Calculations on Ba6IrAg2Au [P21/c] with r2SCAN yield an electric field gradient V_zz at Ag of 2.81 ×10²¹ V/m² and an EFG asymmetry parameter η at the Ag site of 0.99.
Calculations on In4Ni2Sc3 [P-6] with r2SCAN yield an electric field gradient V_zz at Sc of 0.97 ×10²¹ V/m², an EFG asymmetry parameter η at the Sc site of 0.41, a Sc quadrupolar coupling magnitude of 5.18 MHz and a highest zero-field quadrupole resonance frequency of the Sc nuclei of 1.09 MHz.
With r2SCAN, we obtain for Ni4CaGeP2 [P4/mmm] an electric field gradient V_zz at P of 6.39 ×10²¹ V/m² and an EFG asymmetry parameter η at the P site of 0.00.
With r2SCAN, we obtain for Au2BaKH6 [C2/c] an electric field gradient V_zz at K of 2.95 ×10²¹ V/m², an EFG asymmetry parameter η at the K site of 0.55, a K quadrupolar coupling magnitude of 4.30 MHz, a highest zero-field quadrupole resonance frequency of the K nuclei of 2.26 MHz, an electric field gradient V_zz at Ba of -3.06 ×10²¹ V/m² and an EFG asymmetry parameter η at the Ba site of 0.57.
Calculations on AuAlTe2 [P42/m] with r²SCAN+rVV10 yield an electric field gradient V_zz at Al of -0.34 ×10²¹ V/m², an EFG asymmetry parameter η at the Al site of 0.00, an Al quadrupolar coupling magnitude of 1.21 MHz, a highest zero-field quadrupole resonance frequency of the Al nuclei of 0.364 MHz, an electric field gradient V_zz at Te of -6.73 ×10²¹ V/m² and an EFG asymmetry parameter η at the Te site of 0.68.
With r²SCAN+rVV10, we obtain for C5H5CdCl3N4 [P21/c] an electric field gradient V_zz at Cd of 3.52 ×10²¹ V/m² and an EFG asymmetry parameter η at the Cd site of 0.58.
Calculations on Pt4NiFe4 [I4/mmm] with r2SCAN yield an electric field gradient V_zz at Fe of -1.41 ×10²¹ V/m², an EFG asymmetry parameter η at the Fe site of 0.83, an electric field gradient V_zz at Ni of 1.55 ×10²¹ V/m², an EFG asymmetry parameter η at the Ni site of 0.00, a Ni quadrupolar coupling magnitude of 6.06 MHz and a highest zero-field quadrupole resonance frequency of the Ni nuclei of 3.03 MHz.
Calculations on IrZrBa [P4/nmm] with r2SCAN yield an electric field gradient V_zz at Ba of -1.90 ×10²¹ V/m², an EFG asymmetry parameter η at the Ba site of 0.00, a Ba quadrupolar coupling magnitude of 10.8 MHz, a highest zero-field quadrupole resonance frequency of the Ba nuclei of 5.42 MHz, an electric field gradient V_zz at Zr of 7.38 ×10²¹ V/m² and an EFG asymmetry parameter η at the Zr site of 0.00.
With r²SCAN+rVV10, we obtain for Ca4P [Pm-3m] an electric field gradient V_zz at P of 0.00 ×10²¹ V/m².
Calculations on Al3NiMg [Pnma] with r2SCAN yield an electric field gradient V_zz at Mg of 0.98 ×10²¹ V/m², an EFG asymmetry parameter η at the Mg site of 0.04, a Mg quadrupolar coupling magnitude of 4.73 MHz, a highest zero-field quadrupole resonance frequency of the Mg nuclei of 1.42 MHz, an electric field gradient V_zz at Ni of 1.44 ×10²¹ V/m² and an EFG asymmetry parameter η at the Ni site of 0.23.
Calculations on Sc2LaTl3Te6 [C2/m] with r²SCAN+rVV10 yield an electric field gradient V_zz at La of 2.15 ×10²¹ V/m², an EFG asymmetry parameter η at the La site of 0.80, a La quadrupolar coupling magnitude of 10.7 MHz, a highest zero-field quadrupole resonance frequency of the La nuclei of 2.14 MHz, an electric field gradient V_zz at Sc of -0.41 ×10²¹ V/m² and an EFG asymmetry parameter η at the Sc site of 0.98.
Calculations on Rh4MgCa2Sb3 [P-4m2] with r2SCAN yield an electric field gradient V_zz at Ca of 1.06 ×10²¹ V/m², an EFG asymmetry parameter η at the Ca site of 0.13, a Ca quadrupolar coupling magnitude of 1.05 MHz, a highest zero-field quadrupole resonance frequency of the Ca nuclei of 0.225 MHz, an electric field gradient V_zz at Mg of 0.25 ×10²¹ V/m² and an EFG asymmetry parameter η at the Mg site of 0.00.
Calculations on TiMn12 [P-4m2] with r2SCAN yield an electric field gradient V_zz at Ti of 1.40 ×10²¹ V/m², an EFG asymmetry parameter η at the Ti site of 0.28, a Ti quadrupolar coupling magnitude of 8.35 MHz and a highest zero-field quadrupole resonance frequency of the Ti nuclei of 1.78 MHz.
Calculations on CoFe6Ge [R-3m] with r2SCAN yield an electric field gradient V_zz at Co of -0.11 ×10²¹ V/m², an EFG asymmetry parameter η at the Co site of 0.00, a Co quadrupolar coupling magnitude of 1.14 MHz, a highest zero-field quadrupole resonance frequency of the Co nuclei of 0.245 MHz, an electric field gradient V_zz at Ge of 0.90 ×10²¹ V/m² and an EFG asymmetry parameter η at the Ge site of 0.00.
Calculations on VBaOF5 [Pbcm] with r2SCAN yield an electric field gradient V_zz at Ba of -15.9 ×10²¹ V/m², an EFG asymmetry parameter η at the Ba site of 0.29, a Ba quadrupolar coupling magnitude of 90.9 MHz, a highest zero-field quadrupole resonance frequency of the Ba nuclei of 46.1 MHz, an electric field gradient V_zz at V of -7.53 ×10²¹ V/m² and an EFG asymmetry parameter η at the V site of 0.09.
With r2SCAN, we obtain for BaSr5Ca2 [Pbam] an electric field gradient V_zz at Ba of 1.50 ×10²¹ V/m², an EFG asymmetry parameter η at the Ba site of 0.65, a Ba quadrupolar coupling magnitude of 8.56 MHz, a highest zero-field quadrupole resonance frequency of the Ba nuclei of 4.57 MHz, an electric field gradient V_zz at Ca of -0.19 ×10²¹ V/m² and an EFG asymmetry parameter η at the Ca site of 0.16.
With r2SCAN, we obtain for Al3KFr2F12 [R-3m] an electric field gradient V_zz at Fr of -11.2 ×10²¹ V/m², an EFG asymmetry parameter η at the Fr site of 0.00, an electric field gradient V_zz at K of 0.29 ×10²¹ V/m², an EFG asymmetry parameter η at the K site of 0.00, a K quadrupolar coupling magnitude of 0.417 MHz and a highest zero-field quadrupole resonance frequency of the K nuclei of 0.208 MHz.
With r²SCAN+U, we obtain for U3O6S2 [Amm2] an electric field gradient V_zz at S of 3.73 ×10²¹ V/m², an EFG asymmetry parameter η at the S site of 0.39, a S quadrupolar coupling magnitude of 6.26 MHz and a highest zero-field quadrupole resonance frequency of the S nuclei of 3.21 MHz.
Calculations on AlIr4MgSc2 [P4/mmm] with r2SCAN yield an electric field gradient V_zz at Mg of 0.10 ×10²¹ V/m², an EFG asymmetry parameter η at the Mg site of 0.00, a Mg quadrupolar coupling magnitude of 0.486 MHz, a highest zero-field quadrupole resonance frequency of the Mg nuclei of 0.146 MHz, an electric field gradient V_zz at Al of -0.05 ×10²¹ V/m² and an EFG asymmetry parameter η at the Al site of 0.00.
Calculations on C3H9F5OSiTe [P21/c] with r²SCAN+rVV10 yield an electric field gradient V_zz at Si of 8.98 ×10²¹ V/m², an EFG asymmetry parameter η at the Si site of 0.03, an electric field gradient V_zz at O of 14.8 ×10²¹ V/m², an EFG asymmetry parameter η at the O site of 0.37, an O quadrupolar coupling magnitude of 9.15 MHz and a highest zero-field quadrupole resonance frequency of the O nuclei of 2.68 MHz.
Calculations on Ga2Co6Hf3 [Im-3m] with r2SCAN yield an electric field gradient V_zz at Hf of 3.29 ×10²¹ V/m², an EFG asymmetry parameter η at the Hf site of 0.00, a Hf quadrupolar coupling magnitude of 268 MHz, a highest zero-field quadrupole resonance frequency of the Hf nuclei of 57.4 MHz, an electric field gradient V_zz at Co of -1.87 ×10²¹ V/m² and an EFG asymmetry parameter η at the Co site of 0.39.
Calculations on RhLaN [P42/mmc] with r2SCAN yield an electric field gradient V_zz at La of -3.40 ×10²¹ V/m², an EFG asymmetry parameter η at the La site of 0.00, a La quadrupolar coupling magnitude of 16.9 MHz, a highest zero-field quadrupole resonance frequency of the La nuclei of 3.63 MHz, an electric field gradient V_zz at Rh of -14.1 ×10²¹ V/m² and an EFG asymmetry parameter η at the Rh site of 0.12.
Calculations on LaZn3As3 [P63/m] with r²SCAN+rVV10 yield an electric field gradient V_zz at La of -10.6 ×10²¹ V/m², an EFG asymmetry parameter η at the La site of 0.00, a La quadrupolar coupling magnitude of 52.9 MHz, a highest zero-field quadrupole resonance frequency of the La nuclei of 11.3 MHz, an electric field gradient V_zz at Zn of 7.61 ×10²¹ V/m² and an EFG asymmetry parameter η at the Zn site of 0.13.
Calculations on Cu2Mg4Sr [P42/mnm] with r2SCAN yield an electric field gradient V_zz at Sr of -0.97 ×10²¹ V/m², an EFG asymmetry parameter η at the Sr site of 0.41, a Sr quadrupolar coupling magnitude of 7.16 MHz, a highest zero-field quadrupole resonance frequency of the Sr nuclei of 1.18 MHz, an electric field gradient V_zz at Mg of 0.79 ×10²¹ V/m² and an EFG asymmetry parameter η at the Mg site of 0.84.